Computed values

compound & case & functional & remark & 0 K thermochemical limit for the reaction [eV] \\
\hline
RhO$_2$ + O⁻ channel of DEA to gaseous RhO$_3$ & - & CCSD(T)//ωB97X-D3(BJ) & not checked against measurements & 1.37 \\
the gas-phase ion-pair formation e⁻ + PdBr → Pd⁺ + Br⁻ + e⁻ & - & ωB97M-V//ωB97X-D3(BJ) & not checked against measurements; includes a large, rough spin-orbit shift & 7.32 \\
gas-phase dissociative ionization e⁻ + SbH2(OEt) → SbH2 + OEt⁺ (rearranged) + 2 e⁻ & - & PBE0-D3(BJ)//ωB97X-D3(BJ) & not checked against measurements & 8.95 \\
electron-impact fragmentation of Nb(O)H$_2$ gas into the cation Nb(O)H⁺ and the atomic anion H⁻ & - & CCSD(T)//ωB97X-D3(BJ) & not checked against measurements; some of this molecule's thresholds have a large triples correction & 9.75 \\
gas-phase dissociative electron attachment e⁻ + Sb(NMe2) → Sb⁻ + NMe2 & - & B2GP-PLYP-D3(BJ)//ωB97X-D3(BJ) & not checked against measurements; a ground state's spin is unsure & 0.94 \\
SeBr + O⁻ channel of DEA to gaseous SeOBr & - & PBE0-D3(BJ)//ωB97X-D3(BJ) & not checked against measurements & 2.48 \\
the gas-phase dissociative ionization e⁻ + PhEt → Ph + C2H5⁺ + 2 e⁻ & parent molecule: ethylbenzene & r2SCAN-D4//ωB97X-D3(BJ) & - & 12.21 \\
electron-impact cracking of IrCl3Br gas to IrCl3⁺ + Br + 2e⁻ & - & r2SCAN-D4//ωB97X-D3(BJ) & not checked against measurements; includes a large, rough spin-orbit shift; a ground state's spin is unsure & 11.34 \\